At the ωB97M-V/C-PCM//B3LYP-D4 level, the oxidation of the Si–Si bond in the silicon cluster model Si(SiH₃)F₂-SiH₃ by HO₂⁻ in aqueous solution (3 extra explicit H2O, [etchant] = 1 M, multistep oxidation pathway) (remark: this method missed its lab check) shows a Gibbs free energy barrier at 25 °C (largest rise from the reactants or any preceding minimum) of 31.9 kJ mol⁻¹ and a log10 of the Eyring rate constant per bond (s⁻¹) at 25 °C and 1 M etchant of 7.2.

At the transition-state theory on optB88-vdW//r2SCAN+rVV10 level, the reaction HfCp2Me2 → Hf(C5H5)2Me* + Me* (HfCp2Me2 = bis(cyclopentadienyl)dimethylhafnium) at a full inhibitor layer of butanal (bound by butanal → C4H7O* + ½ H2; 4.0 per nm²), less one molecule per cell, on clean tungsten (110) surface (lateral cell area 1.48 nm², under 10 Pa of gas) (remark: not checked against measurements; a higher saddle may lie on the way; from a constrained structure, not a true saddle; other bonds change too; the inhibitors move aside, over an unknown barrier; the top may be a constrained point on the way into the layer; with estimated vibrations) shows a k_B T² d ln k/dT for the reaction from the adsorbed state at 250 °C of 0.56 eV, a log10 k_fwd (k_fwd in s⁻¹, adsorbed reactant) at 250 °C of 6.7, a log10(k_rev/s⁻¹) at 250 °C of 0.6 and a log10 of the reaction probability per impingement at T = 250 °C of -2.8.